Calculated properties

crystal & symmetry & system & theory & remark & result \\
\hline
LiCd$_5$O$_3$F$_5$ & R3m, rhombohedral & -1% biaxial strain in the (0001) plane & PBEsol & - & lattice parameter along the a axis 6.630 angstrom; cell parameter along the c axis 16.29 angstrom; mass density 5.720 g/cc; average nearest-neighbor distance 2.137 angstrom; shortest O–neighbor distance in the first coordination shell 2.121 angstrom; first-shell O bond distance (max.) 2.232 angstrom \\
Co$_6$PtPd & P4/mmm, tetragonal & - & LDA & - & calculated band gap 0.0 eV \\
1T-hafnium disulphide & - & +2.4% biaxial strain in the (0001) plane & GW (G₀W₀@LDA) & - & calculated smallest direct gap 2.876 eV \\
Na2Bi2S3Se & Imm2 & -0.8% uniaxial strain along [001] & PET-OMat-S+D3(BJ) (machine-learned potential) & - & atomic volume 23 Å³/atom \\
Ti$_3$Se$_2$O$_4$ & C2, monoclinic & - & WC & doubtful & electron effective mass m* 1.42 m_0 \\
NiHgF$_3$ & Pm$\bar{3}$m, cubic & - & PBEsol & - & lattice parameter along the a axis 4.001 angstrom; mass density 8.201 g/cc; average nearest-neighbor distance 2.166 angstrom \\
Ga$_2$AsCl & Pmn2$_1$, orthorhombic & +2% biaxial strain in the (001) plane, other dimensions held & PET-MAD-S 1.6 (machine-learned potential) & - & energy difference ΔE with respect to the unstrained lattice 3.900 meV per atom; mean in-plane stress (negative in compression) 1.114 GPa \\
CSi$_2$O$_6$ & C2, monoclinic & - & PBEsol & - & lowest optical-branch frequency at the BZ center (negative for an imaginary mode) 128.0 1/cm; orientationally averaged electronic relative permittivity ε$_r$,∞ 2.792; directionally averaged long-wavelength refractive index 1.671 \\
ordered Mg$_{0.5}$Zn$_{0.5}$S & Cm, monoclinic & +1.2% biaxial strain in the (001) plane & PBE & - & atomic volume 22 Å³/atom \\
ordered Sn$_{0.125}$Ge$_{0.75}$Si$_{0.125}$ & P3m1, trigonal & - & GFN1-xTB (tight binding) & - & atomic volume 25 Å³/atom \\
AuZr2 & I4/mmm & - & PW91 & - & D(E) averaged from about 0.2 eV below to about 0.2 eV above E$_F$ 0.528 states/eV per atom; average Fermi velocity 4.360 10⁵ m/s \\
GeHfO3 & Amm2 & at 6 GPa & r2SCAN+rVV10 & - & calculated smallest direct gap 3.306 eV \\